Calculated properties

Compound; System; Method; Remark; Result
hydrogen-passivated silicon (111) surface outside the reaction site; reaction BCl3(g) → BCl2* + Cl* (dissociative adsorption) at two neighbouring top atoms (bare Si and bare Si), 1.15 nm² simulation cell; r2SCAN+rVV10; "this method missed its lab check on barriers; no saddle was found"; activation energy relative to the initial point of the path 0.00 eV
OH-terminated amorphous SiO2 (4.1 OH nm⁻²); "reaction O-H* + Ru(PhEt)(Et-chd) → O-Ru(PhEt)(Et-chd·H)* (Ru(PhEt)(Et-chd) = (1-ethyl-1,4-cyclohexadiene)(ethylbenzene)ruthenium) at a full inhibitor layer of (dimethylamino)trimethylsilane (bound by SiMe3(NMe2) + H* → SiC3H9* + C2H7N; 2.8 per nm²), 1.45 nm² periodic slab model"; optB88-vdW//r2SCAN+rVV10; "not checked against measurements; a higher saddle may lie on the way; a spectator ligand has slipped on or left its metal; an unconfirmed saddle; crowded by its periodic images; one patch of a glass that a learned potential made; the slab has a lower form"; Ea from the adsorbed state 3.67 eV